Calculated properties

[PBEsol] Pb, (001) film, about 7 Å thick, with Ge for the outermost Pb: electron work function = 4.30 eV
[rev-vdW-DF2] GeSb2Se4, sheet, under +2.4% of biaxial strain in its plane: electron work function = 5.94 eV
[PBEsol] β-diplatinum silicide(10-10) slab, 22.5 Å film: electron work function = 5.23 eV [experimental value: Pt2Si (I4/mmm): work function = 5.6 eV (approximate mid-value of reported values)]
[vdW-DF] tetragonal CuO2Sn [P4mm, #99], sheet, 1 layer (remark: doubtful): electron work function = 4.79 eV
[PW91] bcc indium(110) slab, 10.5 Å film: electron work function = 3.73 eV [experimental value: In (phase not stated): work function = 4.12 eV (polycrystal or average over low-index faces)]
[WC] Al2Ti, (001) film, about 12 Å thick, with Ge for the outermost Al: electron work function = 3.91 eV
[PBEsol] Cr [Im-3m], (001) surface, 8.5 Å film (remark: doubtful): electron work function = 4.20 eV [experimental value: Cr (Im-3m): work function = 4.6 eV (clean surface)]
[rVV10] YInN2 [I41/amd], (001) surface, 9.4 Å film: electron work function = 4.19 eV
[PBE] orthorhombic Ge2MoSi2W(010) slab [Cmmm, #65], 12.1 Å film: electron work function = 4.29 eV
[PBEsol] cubic AuGe2(311) slab [Fm-3m, #225], 9.3 Å film: electron work function = 4.51 eV
[WC] NaCl-type lutetium monosulfide(110) slab, 9.4 Å film: electron work function = 2.73 eV
[PBEsol] AlB2-type TiB2 [P6/mmm], (11-20) surface, 9.1 Å film: electron work function = 4.64 eV [experimental value: TiB2 (P6/mmm): work function = 4.19 eV]
[r2SCAN] Se3TeTiW, sheet (remark: doubtful): electron work function = 5.25 eV
[PBEsol] hexagonal Fe3Re(0001) slab [P6_3/mmc, #194], 6.0 Å film (remark: doubtful): electron work function = 5.17 eV
[PBE] rhombohedral B2TaTi(10-10) slab [R-3m, #166], 4.7 Å film: electron work function = 3.72 eV
[r2SCAN] IrPdGe [P4/nmm], (100) surface, 9.7 Å film: electron work function = 4.99 eV